Calculated properties

formula; method; remark; result
reaction Ru(cyclo[C(C(CH3)2)CHCHC(CH3)CHCH])* → Ru* + cyclo[C(C(CH3)2)CHCHC(CH3)CHCH]* on Ru(10-11); harmonic transition-state theory on RPBE//rev-vdW-DF2; -; "decadic logarithm of the forward rate coefficient in s⁻¹ at 200 °C -2.6; decadic logarithm of the forward rate coefficient in s⁻¹ at 300 °C 0.0; decadic logarithm of the forward rate coefficient in s⁻¹ at 400 °C 1.8; log10 of the reverse rate constant in s⁻¹ at 300 °C, per site at unit coverages -1.0"
conversion of adsorbed Rh(C2H5)(PF3)2 and adsorbed hydrogen into adsorbed Rh(PF3)2 and adsorbed C2H6 on Al/Rh-terminated RhAl(110); harmonic transition-state theory on r²SCAN+rVV10//rev-vdW-DF2; the same calculation in rev-vdW-DF2 missed its lab check on barriers; "log₁₀(k1/s⁻¹), forward step, per site with θ = 1 for each adsorbed reactant, T = 200 °C 8.0; log₁₀(k1/s⁻¹), forward step, per site with θ = 1 for each adsorbed reactant, T = 300 °C 8.9; log₁₀(k1/s⁻¹), forward step, per site with θ = 1 for each adsorbed reactant, T = 400 °C 9.5; log10 of the reverse rate constant in s⁻¹ at 300 °C, per site at unit coverages 2.5"
*H2O → *OH + *H over Cu(111); harmonic transition-state theory on rev-vdW-DF2; this method missed its lab check on barriers; "decadic logarithm of the forward rate coefficient in s⁻¹ at 200 °C 1.3; decadic logarithm of the forward rate coefficient in s⁻¹ at 300 °C 3.2; decadic logarithm of the forward rate coefficient in s⁻¹ at 400 °C 4.6; log10 of the reverse rate constant in s⁻¹ at 300 °C, per site at unit coverages 4.2; log10 γ at 300 °C, γ = reaction probability per gas-surface collision -8.9"
reaction Al(CH3)2(Cp)* → Al(CH3)(Cp)* + CH3* on Al-terminated RuAl(100); harmonic transition-state theory on optB88-vdW//rev-vdW-DF2; the same calculation in rev-vdW-DF2 missed its lab check on barriers; "decadic logarithm of the forward rate coefficient in s⁻¹ at 200 °C 4.9; decadic logarithm of the forward rate coefficient in s⁻¹ at 300 °C 6.3; decadic logarithm of the forward rate coefficient in s⁻¹ at 400 °C 7.3; log10 of the reverse rate constant in s⁻¹ at 300 °C, per site at unit coverages 6.7; log10 γ at 300 °C, γ = reaction probability per gas-surface collision 0.0"